Simulation summary

crystal & symmetry & case & method & remark & result \\
\hline
IrPt$_4$ & I4/m, no. 87 & - & hybrid DFT (HSE06) & - & lowest optical-branch frequency at the BZ center (negative for an imaginary mode) 82.44 cm^-1 \\
LaScCu2Ga2 & P-3m1 & at 3 GPa & DFT-PBEsol & - & lowest optical-branch frequency at the BZ center (negative for an imaginary mode) 81.11 cm^-1 \\
CdPb$_5$Se$_6$ & C2/m, no. 12 & - & DFT (r2SCAN) & - & lowest optical-branch frequency at the BZ center (negative for an imaginary mode) 29.29 cm^-1 \\
AlFeO$_2$Sr$_6$ & Fm$\bar{3}$m, no. 225 & uniaxial [111] strain of -0.5% & DFT (r2SCAN) & doubtful: the cell isn't fully relaxed & lowest optical-branch frequency at the BZ center (negative for an imaginary mode) -113.1 cm^-1 \\
ordered Mg$_{0.25}$Cd$_{0.25}$Zn$_{0.5}$Se & P$\bar{4}$2m, no. 111 & - & DFT (r2SCAN) & - & lowest optical-branch frequency at the BZ center (negative for an imaginary mode) 55.43 cm^-1; mean high-frequency relative permittivity 5.808; zero-frequency electronic refractive index (directional average) 2.410 \\
cubic Laves phase Co$_2$Nb & - & uniaxial ε_[111] = +3%, ε$_⊥$ = 0 & hybrid DFT (HSE06) & - & lowest optical-branch frequency at the BZ center (negative for an imaginary mode) -106.4 cm^-1 \\
Sc$_2$Te$_3$ & P2$_1$/m, no. 11 & - & SevenNet-0 (machine-learned potential) & - & lowest optical-branch frequency at the BZ center (negative for an imaginary mode) 42.52 cm^-1 \\
GaRuSr$_2$ & R3m, no. 160 & at 1.5 GPa & HSEsol & - & lowest optical-branch frequency at the BZ center (negative for an imaginary mode) 76.83 cm^-1 \\
ordered HfS$_{0.5}$SeTe$_{0.5}$ & P3m1, no. 156 & - & HSE06+D3(BJ) & - & lowest optical-branch frequency at the BZ center (negative for an imaginary mode) 27.50 cm^-1 \\
Cu$_2$GeHgS$_2$Te$_2$ & Fmm2, no. 42 & - & hybrid DFT (HSE06) & - & lowest optical-branch frequency at the BZ center (negative for an imaginary mode) 16.27 cm^-1 \\
NO$_2$ScZn$_2$ & Cmc2$_1$, no. 36 & lattice parameters set to Zn$_2$GaNO$_2$ values & MACE-MPA-0 (machine-learned potential) & - & lowest optical-branch frequency at the BZ center (negative for an imaginary mode) 95.98 cm^-1 \\
CuFePd$_2$ & P4/mmm, no. 123 & uniaxial [001] strain of -1.5% & DFT-PBEsol & - & lowest optical-branch frequency at the BZ center (negative for an imaginary mode) 113.5 cm^-1 \\
ZnO & P3m1 & -2.4% biaxial strain in the (0001) plane & PET-OMat-S (machine-learned potential) & - & lowest optical-branch frequency at the BZ center (negative for an imaginary mode) 55.98 cm^-1 \\
Cd$_4$MgSe$_5$TeZn & Cm, no. 8 & - & DFT-PBEsol & - & lowest optical-branch frequency at the BZ center (negative for an imaginary mode) 33.10 cm^-1 \\
AlIn$_2$Mg & I$\bar{4}$m2, no. 119 & (001) plane strained biaxially by -3% & MACE-MPA-0 (machine-learned potential) & - & lowest optical-branch frequency at the BZ center (negative for an imaginary mode) 70.28 cm^-1 \\
CrB-type YGe & Cmcm & - & SevenNet-0 (machine-learned potential) & - & lowest optical-branch frequency at the BZ center (negative for an imaginary mode) 72.62 cm^-1 \\
ordered Cd$_{0.2}$Hg$_{0.8}$Se & I$\bar{4}$, no. 82 & - & DFT (r2SCAN) & - & lowest optical-branch frequency at the BZ center (negative for an imaginary mode) 20.80 cm^-1 \\
BaLi$_2$MgO$_8$V$_2$ & P$\bar{3}$, no. 147 & - & DFT-PBEsol & - & lowest optical-branch frequency at the BZ center (negative for an imaginary mode) 94.60 cm^-1; mean high-frequency relative permittivity 3.715; zero-frequency electronic refractive index (directional average) 1.927; n$_e$ − n$_o$ -0.058 \\
BaLiSScSe$_2$ & Cmcm, no. 63 & (100) plane strained biaxially by +2% & DFT (r2SCAN) & - & lowest optical-branch frequency at the BZ center (negative for an imaginary mode) 60.82 cm^-1; mean high-frequency relative permittivity 6.134; zero-frequency electronic refractive index (directional average) 2.477 \\
AuLuO$_2$ & R$\bar{3}$m, no. 166 & - & MACE-MPA-0 (machine-learned potential) & - & lowest optical-branch frequency at the BZ center (negative for an imaginary mode) 76.52 cm^-1 \\
TaVIr6Al4 & I4/mmm & - & DFT (r2SCAN) & - & lowest optical-branch frequency at the BZ center (negative for an imaginary mode) 87.18 cm^-1 \\
CdGa$_2$O$_6$Sn & P$\bar{3}$m1, no. 164 & - & r²SCAN+D3(BJ) & - & lowest optical-branch frequency at the BZ center (negative for an imaginary mode) 55.15 cm^-1 \\
Al$_3$P$_5$Sb$_2$ & I$\bar{4}$m2, no. 119 & at 3 GPa & DFT (r2SCAN) & - & lowest optical-branch frequency at the BZ center (negative for an imaginary mode) -51.90 cm^-1 \\
CuGa₂AsTe₂ & #119 & - & DFT-PBEsol & - & lowest optical-branch frequency at the BZ center (negative for an imaginary mode) 50.71 cm^-1; directionally averaged lattice thermal conductivity κ$_L$ at room temperature 13.25 W m-1 K-1; 300 K lattice thermal conductivity (LTC) transverse to the c axis 14.60 W m-1 K-1; direction-averaged lattice contribution to the thermal conductivity at room temperature with every element isotopically pure 13.59 W m-1 K-1 \\